First-principles data

## HfO2/InP(001) stack (In-terminated substrate), In atom (bonded to 2 O at 2.12 to 2.14 Å and 2 P at 2.54 to 2.57 Å; 0.6 Å into the InP from the interface) in a stack
HSE06 results
remark: one small model of the interface
q_IAO(In) in the ground state: 0.80 e

## calcium nickel phosphide (CaNi2P2) [I4/mmm, tetragonal], after r2SCAN structural relaxation
LAK results
⟨vF⟩: 5.41 ×10⁵ m/s

## CF2 on rutile-phase SnO2(110) bearing 4.7 singly coordinated OH and 4.7 bridging OH per nm², 0.78 intact molecules per nm²
r2SCAN+rVV10 results
remark: at best metastable, as a reacted form is lower in r2SCAN+rVV10; a bond of the surface opens
net Bader charge of the adsorbate: 0.13 e
change in vacuum level on adsorption: 0.05 eV

## Si(111), with one H on each top Si atom, etch step (*Si)3Si(NH2) + HF(g) → (*Si)2SiF(NH2) + *SiH (HF breaking the Si-Si back bond), 1.15 nm² cell
HSE06-D3(BJ)//r2SCAN+rVV10 results
remark: its k-points omit Γ, so the gap may be too wide
calculated HOMO–LUMO gap of the thin slab before the step, including surface states: 1.85 eV
position of the slab's highest filled level prior to reaction, with the vacuum level set to zero: -5.04 eV
E_LUMO (slab, before reaction, vs. vacuum): -3.19 eV
calculated thin-slab band gap including surface states at the transition state: 1.84 eV
calculated band gap of the thin slab with adsorbed products, including surface states: 1.82 eV